Calculated properties

When an O atom (bonded to 2 In, 1 Ga and 1 Zn; 2.77 Å from the defect) at an O vacancy holding one H (charge -1; as H on metal; the missing O was bonded to 2 In and 1 Ga; nearest metals Ga at 2.1 Å, Ga at 2.3 Å, In at 2.6 Å, In at 2.8 Å and In at 3.5 Å) in InGaZnO<sub>4</sub> in the amorphous state is calculated with DFT-r2SCAN (remark: not checked against measurements; a learned potential made the glass; it may ionize in a larger cell; metals trap two of the electrons, and in HSE06 such forms are almost never as stable as charge +1; without the cell's charged background, about 0.2 eV higher per unit of positive charge; with the core hole its sign may differ), the initial-state O 1s core-level shift (CLS) from the mean O binding energy in the defect-free film is -0.17 eV and the defect-induced initial-state shift in the O 1s binding energy of the same atom is 0.15 eV.
When C on Ge's site next to interstitial F in diamond-cubic Ge (Fd-3m) (in its lowest form at each charge) is calculated with DD-r²SCAN, the charge-state transition level (−/+) referenced to the VBM is 0.16 eV, the pressure coefficient of the (+1/-1) charge transition level with respect to the valence band edge is -31 meV/GPa and the pressure coefficient of the (+1/-1) transition level relative to the conduction band, as depth below the CBM is 79 meV/GPa.
When the Σ19 (331) twin boundary in B20 CoSi is calculated with DFT-PBEsol (remark: not checked against measurements; the boundary was relaxed in a higher electronic state), the W<sub>sep</sub> (work of separation) is 3.96 J m⁻².
We ran r²SCAN ΔSCF on r²SCAN+rVV10 geometries on a surface Al atom (bonded to 3 N, and to O of the adsorbate; level with the adsorbate-free surface's top heavy atom; Al-N 1.84 to 1.89 Å, Al-adsorbate O 1.83 Å) beside reacted acetic acid (split into C2H3O2 (on Al) and H (on N)) on bare AlN (10-10) substrate (adsorption density 1.08 nm⁻²) (remark: its lab check passed, but had no case like this; its calibration, in a metal, may not carry over; other products may be lower) and found that its Al 2p3/2 core-level binding energy (CLBE, from the surface's pre-adsorption vacuum level, aligned to one measured peak) is 78.60 eV.
We ran RPBE on rescaled r²SCAN geometries on a single N atom inserted into amorphous Ti<sub>37</sub>Al<sub>27</sub>C<sub>36</sub> (zero-point energy omitted, average of the model structures) (remark: not checked against measurements; the glass itself settled at a site, which makes this unsure; for H in metallic glasses such barriers are mostly above the measured ones; a learned potential made the glass) and found that its activation energy for diffusion Q<sub>d</sub> is 1.52 eV.
We ran detailed balance with unit sticking on rev-vdW-DF2 on Al(CH3)Cl2 adsorbed on Ru(0001) (remark: this method missed its lab check on binding energies; a bond is so stretched that an adsorbate may be little more than its pieces; some starts fell apart, so it may be short-lived) and found that its common logarithm of the desorption rate coefficient k<sub>des</sub> in s⁻¹ at 200 °C is -8.9, its common logarithm of the desorption rate coefficient k<sub>des</sub> in s⁻¹ at 300 °C is -4.4 and its common logarithm of the desorption rate coefficient k<sub>des</sub> in s⁻¹ at 400 °C is -1.4.
We ran DFT-r2SCAN on the vacancy–vacancy complex (v<sub>C</sub>–v<sub>C</sub>) in 4H-silicon carbide (hk configuration on C sites, total magnetic moment 1 μ_B for q = +3 and 0 μ_B for q = +2) (remark: the pair isn't bound at some charges) and found that its ΔQ (+3/+2) is 4.14 amu^½ Å and its ΔR<sub>max</sub> between charge states +3 and +2 is 0.65 Å.
When a Zn atom (neighbours O at 1.90, 1.93 and 2.08 Å; H at 1.68 Å; nearest metal Ga at 3.05 Å; 1.68 Å from the defect) at an O vacancy holding one H (charge -1; as H on metal; the missing O was bonded to 2 Ga and 2 Zn; nearest metals Ga at 1.3 Å, Zn at 1.8 Å, Zn at 2.0 Å, Zn at 3.1 Å and Ga at 3.6 Å) in amorphous In-Ga-Zn oxide (In:Ga:Zn = 1:3:6) is calculated with r²SCAN ΔSCF (remark: not checked against measurements; a learned potential made the glass; metals trap two of the electrons, and in HSE06 such forms are almost never as stable as charge +1; includes a lasting rearrangement of the glass; without the cell's charged background, about 0.2 eV higher per unit of positive charge), the Zn 2p core-level binding energy shift relative to the Zn average in the defect-free film is -0.31 eV.
When wurtzite AlN containing 16.7 at.% lanthanum relative to total cations ((0001) film with ε<sub>xx</sub> = ε<sub>yy</sub> = +1% in the film plane, one Al<sub>40</sub>La<sub>8</sub>N<sub>48</sub> SQS supercell, all dipoles reversed together via the layered hexagonal structure) is calculated with DFT-PBEsol (remark: not checked against measurements), the ΔE<sub>sw</sub> (switching barrier) is 370.5 meV per formula unit, the total energy change on polarization reversal with the dopant configuration frozen is 10.1 meV per formula unit and the switched charge density along c divided by two (P<sub>s</sub>) is 116.6 μC/cm2.
When an isolated neutral Ge–Sn atom pair (lowest state found, head-on (180° c.m. scattering), c.m. energies) is calculated with scalar-relativistic PBE0 (remark: not checked against measurements), the internuclear separation at closest approach for E = 1000 eV is 0.647 Å and the internuclear separation at closest approach for E = 3000 eV is 0.4625 Å.
We ran rev-vdW-DF2 on SiHCl<sub>3</sub>(ads) → SiHCl<sub>2</sub>(ads) + Cl(ads) on the Mo(110) surface (remark: this method missed its lab check; the path may rise further; it probably has a faster way to split; only an estimate, as no saddle converged; further bonds break past the saddle) and found that its intrinsic activation energy of the surface step, from the adsorbed reactant is 0.15 eV and its transition-state level on the energy profile, with the gas-phase reactant as zero is -0.48 eV.
We ran harmonic transition-state theory on r²SCAN+rVV10//rev-vdW-DF2 on SiCl<sub>3</sub>N(C(CH<sub>3</sub>)(NCH<sub>3</sub>))(CH<sub>3</sub>)* → Me-amd* + SiCl<sub>3</sub>* on the Ni/Si-terminated NiSi(111) surface (Me-amd: N,N'-dimethylacetamidinate) (remark: the same calculation in rev-vdW-DF2 missed its lab check on barriers; only an estimate, as no saddle converged) and found that its log10 of the reverse rate constant in s⁻¹ at 300 °C, per site at unit coverages is -7.2 and its log10 of the reaction probability per gas-surface collision at 300 °C is -1.2.
We ran r²SCAN ΔSCF on yttrium-site germanium (Ge<sub>Y</sub>) in cubic yttrium oxide (Ia-3, #206) (charge -1, on the Y site with 6 O at 2.28 Å, atom: Ge with 3 O at 2.01 to 2.06 Å, part of the defect) (remark: such values missed their lab check) and found that its ΔE<sub>B</sub>(Ge 2p) relative to Ge_Y (q = +1) is -1.78 eV, its initial-state contribution to the Ge 2p core-level shift relative to substitutional Ge on the Y site in charge state +1 is -1.66 eV and its core-hole screening contribution to the Ge 2p binding-energy shift with respect to substitutional Ge_Y with charge +1 is -0.12 eV.
When the reaction O-H* + BuCCH → O-(BuCCH·H)* (BuCCH = 1-hexyne) on amorphous Al2O3 with 7.2 OH per nm² (1.11 nm² cell, gas at 10 Pa) is calculated with transition-state theory on rev-vdW-DF2//r²SCAN+rVV10 (remark: this method missed its lab check on sticking probabilities; includes a surface proton's move; one patch of a glass that a learned potential made; other bonds change too; the slab has a lower form), the Arrhenius activation energy of the reaction from the adsorbed state at 250 °C is 1.24 eV, the log10 k<sub>fwd</sub> (k<sub>fwd</sub> in s⁻¹, adsorbed reactant) at 250 °C is -1.1, the log k<sub>b</sub> (base 10, backward reaction, s⁻¹) at 250 °C is 1.8 and the log10 of the forward rate per site in s⁻¹ at 250 °C, ignoring the reverse reaction is -7.7.
When the reaction [C4H9S]* + MoO2Cl2 → Cl* + [C4H9S]MoO2Cl at a full inhibitor layer of butanethiol (bound by BuSH + OH* → C4H9S* + H2O; 3.1 per nm²) on non-crystalline Ta<sub>2</sub>O<sub>5</sub> with 4.7 surface OH groups per square nanometer (A = 1.27 nm² per cell) is calculated with r²SCAN+rVV10 (remark: not checked against measurements; an unconfirmed saddle; one patch of a glass that a learned potential made; the slab has a lower form), the E<sub>TS</sub> relative to the separated reactants is -0.49 eV and the activation barrier from the adsorbed state is 0.49 eV.
We ran ωB97M-V/SMD//B3LYP-D4 on the aqueous oxidation of the Si-Si bond of SiH2-SiH2 in the ring SiH2(SiH2)3 (a cluster model of amorphous silicon) by HO2⁻ (3 further explicit waters, etchant at 1 mol/L, a second alternative to the lowest path found, multistep oxidation) (remark: this method missed its lab check) and found that its largest free energy barrier at 25 °C measured from the reactants or any preceding minimum is 45.8 kJ/mol.